Calculated properties

Within DFT (r2SCAN), Mg6Ga8Al in R-3 is found to have a mean Mg Bader volume of 7.0 Å³, a mean Ga Bader volume of 28.1 Å³ and a mean Al Bader volume of 27.6 Å³.
K2AgYCl6 in P21/c was studied in r2SCAN+rVV10, where its zz component of the K electric-field-gradient tensor in its principal axis system equals -0.70 ×10²¹ V/m², its EFG asymmetry parameter η at the K site equals 0.25, its K quadrupolar coupling constant CQ (absolute value) equals 1.02 MHz, its K NQR frequency ν_NQR (highest line) equals 0.514 MHz, its zz component of the Ag electric-field-gradient tensor in its principal axis system equals -1.77 ×10²¹ V/m² and its EFG asymmetry parameter η at the Ag site equals 0.89.
CsK2SbF6 in R3 was studied in DFT (r2SCAN), where its mean Cs Bader volume equals 37.0 Å³, its mean K Bader volume equals 20.3 Å³, its mean Sb Bader volume equals 20.6 Å³ and its mean F Bader volume equals 17.2 Å³.
Within DFT (r2SCAN), ordered Sr0.5Ca0.5Ag2 in Imm2 is found to have an optical dielectric constant (real part, 633 nm) of -11 and an absorptive part ε2 of the complex permittivity for 633 nm light of 15.
Co6CuGa5 in Immm was studied in DFT (r2SCAN), where its nearest-neighbour bond length d(Co–Ga) equals 2.44 Å and its nearest-neighbour bond length d(Co–Cu) equals 2.49 Å.
Within DFT (r2SCAN), Y2AgIn2 in C2/m is found to have an average Bader charge of Y of 1.61 e, an average Bader charge of Ag of -1.04 e and an average Bader charge of In of -1.09 e.
Within DFT (r2SCAN), face-centered cubic Rb is found to have a n(Rb 4p) per atom summed over filled states of 6.0 and an occupied Rb 4p band center relative to the Fermi level of -13.67 eV.
Ru2GaGe in P4/mmm was studied in DFT (r2SCAN), where its zz component of the Ru electric-field-gradient tensor in its principal axis system equals -1.96 ×10²¹ V/m², its EFG asymmetry parameter η at the Ru site equals 0.65, its Ru quadrupolar coupling constant CQ (absolute value) equals 21.8 MHz, its Ru NQR frequency ν_NQR (highest line) equals 6.12 MHz, its zz component of the Ga electric-field-gradient tensor in its principal axis system equals -1.74 ×10²¹ V/m² and its EFG asymmetry parameter η at the Ga site equals 0.00.
Within DFT (r2SCAN), HgP2 in Pna21 is found to have an electron effective mass of 0.52 m0.
Within r2SCAN+U shifted to the HSE06 gap, Sr6BiFe(BO3)6 in R-3 is found to have a direct absorption onset at α = 1 μm⁻¹ of 3.70 eV, a theoretical optical absorption onset relative to Eg of 0.43 eV, a direct absorption onset at α = 10 μm⁻¹ of 4.69 eV, a 589 nm absorption coefficient due to k-conserving transitions of 0.00 per μm and an ideal PCE at 0.5 μm absorber thickness (direct transitions only) of 0.7 %.
C10H10O2S2 in C2/c was studied in hybrid DFT (HSE06), where its theoretical band gap Eg equals 4.55 eV.
Within DFT (r2SCAN), Ti2CoRh in P4/mmm (remark: metallic, and in good metals electrons carry most of the heat) is found to have a bulk modulus divided by modulus of rigidity of 2.35, a longitudinal sound velocity vL of 6.16 km s⁻¹, a vt of 3.21 km s⁻¹, a Debye-averaged speed of sound of 3.59 km s⁻¹, a TD of 443 K and a theoretical minimum κL of 1.2 W/(m·K).
Ta4Nb3Cr in P4/mmm was studied in DFT (r2SCAN), where its n(Ta 5d) per atom summed over filled states equals 3.9, its occupied Ta 5d band center relative to the Fermi level equals -1.80 eV, its n(Nb 4d) per atom summed over filled states equals 4.3, its occupied Nb 4d band center relative to the Fermi level equals -1.76 eV, its n(Cr 3d) per atom summed over filled states equals 5.2 and its occupied Cr 3d band center relative to the Fermi level equals -1.55 eV.
Within DFT (r2SCAN), ZnGa6Al in Amm2 is found to have a n(Al 3p) per atom summed over filled states of 2.0 and an occupied Al 3p band center relative to the Fermi level of -4.33 eV.
Pd8BBi2 in C2/m was studied in DFT (r2SCAN), where its ε″ (interband, 0.5 eV) equals 79, its ε″ (interband, 0.75 eV) equals 49, its ε″ (interband, 1 eV) equals 41, its ε″ (interband, 1.25 eV) equals 31, its ε″ (interband, 1.5 eV) equals 23 and its ε″ (interband, 2 eV) equals 16.
Within DFT (r2SCAN), La4Ge5Si2 in P2/m is found to have a minimum Si–Si interatomic distance of 2.37 Å, a nearest-neighbour bond length d(Ge–Si) of 2.47 Å, a minimum Ge–Ge interatomic distance of 2.60 Å and a nearest-neighbour bond length d(La–Ge) of 3.14 Å.